## potassium metaniobate (KNbO3) (space group P4mm), +0.8% uniaxial strain along [100]
DFT (PBEsol) results
total energy per atom referenced to zero strain: 0.795 meV atom⁻¹
uniaxial normal stress (compression negative): 2.641 GPa

## ZrTe2, sheet, +3% biaxial strain in its plane
PET-OMAD-S (machine-learned potential) results
total energy per atom referenced to zero strain: 10.58 meV atom⁻¹
mean in-plane 2D stress (positive = tensile): 1.237 N/m

## Cu12AlZnBi2 (space group P-6m2), -0.8% uniaxial strain along [11-20]
PET-MAD-S 1.6 (machine-learned potential) results
total energy per atom referenced to zero strain: 0.199 meV atom⁻¹
uniaxial normal stress (compression negative): -0.571 GPa

## ordered In0.625Ga0.375Se (space group P3m1), +1.2% shear strain between [0001] and [1-100]
DFT (LDA) results
total energy per atom referenced to zero strain: 0.114 meV atom⁻¹
shear stress τ: 0.115 GPa

## HgCd2S2Se (space group P3m1), -2.4% biaxial strain in the (0001) plane
PET-OMat-S (machine-learned potential) results
total energy per atom referenced to zero strain: 8.827 meV atom⁻¹
mean in-plane stress σ∥ (positive = tensile): -2.152 GPa

## monoclinic hafnium(IV) oxide (space group P2_1/c), -1.5% biaxial strain in the (001) plane
PET-OMat-S (machine-learned potential) results
total energy per atom referenced to zero strain: 6.757 meV atom⁻¹
mean in-plane stress σ∥ (positive = tensile): -6.277 GPa

## WMoSe2Te2 (space group P-6m2), +1% biaxial strain in the (0001) plane
rev-vdW-DF2 results
total energy per atom referenced to zero strain: 2.488 meV atom⁻¹
mean in-plane stress σ∥ (positive = tensile): 1.796 GPa

## K2HgO2 (space group I4/mmm), +1% uniaxial strain along [110]
DFT (PBEsol) results
total energy per atom referenced to zero strain: 0.194 meV atom⁻¹
uniaxial normal stress (compression negative): 0.440 GPa

## beta-Si3N4 (space group P63/m), +0.8% biaxial strain in the (11-20) plane
DFT (PBEsol) results
total energy per atom referenced to zero strain: 1.923 meV atom⁻¹
mean in-plane stress σ∥ (positive = tensile): 3.687 GPa

## ordered Ge0.25Si0.75O2 (space group P2/m), +3% uniaxial strain along [100], other dimensions held
rigid-ion Morse (force field) results
total energy per atom referenced to zero strain: 10.27 meV atom⁻¹
uniaxial normal stress (compression negative): 12.23 GPa

## GeSi2O6 (space group C2), -0.5% biaxial strain in the (001) plane
rigid-ion Morse (force field) results
total energy per atom referenced to zero strain: 0.160 meV atom⁻¹
mean in-plane stress σ∥ (positive = tensile): -0.369 GPa

## In3Ga2AlP6 (space group Cm), +1.5% biaxial strain in the (001) plane
PET-OMAD-S (machine-learned potential) results
total energy per atom referenced to zero strain: 3.191 meV atom⁻¹
mean in-plane stress σ∥ (positive = tensile): 1.494 GPa

## zinc-blende mercury(II) selenide, +2.4% biaxial strain in the (111) plane, other dimensions held
r2SCAN+rVV10 results
total energy per atom referenced to zero strain: 11.54 meV atom⁻¹
mean in-plane stress σ∥ (positive = tensile): 2.574 GPa

## CdHgSe2 (space group P-4m2), -1% biaxial strain in the (001) plane
Stillinger-Weber (force field) results
total energy per atom referenced to zero strain: 1.372 meV atom⁻¹
mean in-plane stress σ∥ (positive = tensile): -0.795 GPa

## stannite copper cadmium tin selenide, -2.4% biaxial strain in the (001) plane, other dimensions held
DFT (PBEsol) results
total energy per atom referenced to zero strain: 12.43 meV atom⁻¹
mean in-plane stress σ∥ (positive = tensile): -3.655 GPa

## Mo3VS2Te6 (space group Pmm2), -1.5% biaxial strain in the (010) plane
DFT (LDA) results
total energy per atom referenced to zero strain: 5.487 meV atom⁻¹
mean in-plane stress σ∥ (positive = tensile): -2.473 GPa

## WMoRu6 (space group P-6m2), +2% uniaxial strain along [0001], other dimensions held
PET-OMAD-S (machine-learned potential) results
total energy per atom referenced to zero strain: 9.567 meV atom⁻¹
uniaxial normal stress (compression negative): 10.80 GPa

## ordered Ga0.5Al0.5As (space group P3m1), +3.6% biaxial strain in the (0001) plane, other dimensions held
GFN1-xTB (tight binding) results
total energy per atom referenced to zero strain: 23.90 meV atom⁻¹
mean in-plane stress σ∥ (positive = tensile): 4.216 GPa

## MgCdSSe (space group Pmm2), -1% biaxial strain in the (001) plane
PET-OMAD-S (machine-learned potential) results
total energy per atom referenced to zero strain: 0.674 meV atom⁻¹
mean in-plane stress σ∥ (positive = tensile): -0.437 GPa

## V2W3 (space group C2/m), +3.6% uniaxial strain along [001], other dimensions held
DFT (PBEsol) results
remark: doubtful
total energy per atom referenced to zero strain: 20.91 meV atom⁻¹

## matlockite (PbFCl) (space group P4/nmm), +3% biaxial strain in the (001) plane
SevenNet-l3i5 (machine-learned potential) results
total energy per atom referenced to zero strain: 5.956 meV atom⁻¹
mean in-plane stress σ∥ (positive = tensile): 1.438 GPa

## wurtzite gallium monophosphide, -0.8% uniaxial strain along [0001]
DFT (PBEsol) results
total energy per atom referenced to zero strain: 0.784 meV atom⁻¹
uniaxial normal stress (compression negative): -1.431 GPa

## In2TlGaTe4 (space group I222), -3.6% biaxial strain in the (100) plane
DFT (PBE) results
total energy per atom referenced to zero strain: 11.76 meV atom⁻¹
mean in-plane stress σ∥ (positive = tensile): -1.646 GPa

## HfSiC2 (space group R3m), +2% biaxial strain in the (0001) plane
rev-vdW-DF2 results
total energy per atom referenced to zero strain: 10.21 meV atom⁻¹
mean in-plane stress σ∥ (positive = tensile): 6.003 GPa